First-principles data

When the reaction CO* → C* + O* on Si-terminated NiSi2(111) precovered with 7.8 CO per nm² (surface cell area 1.15 nm²) is calculated with r2SCAN+rVV10//rev-vdW-DF2 (remark: the same calculation in rev-vdW-DF2 missed its lab check on clean surfaces' barriers; the surface itself rearranges; an adsorbed state may be short-lived; the layer has a lower arrangement that the search missed; the layer is metastable), the activation barrier from the adsorbed reactant is 1.53 eV.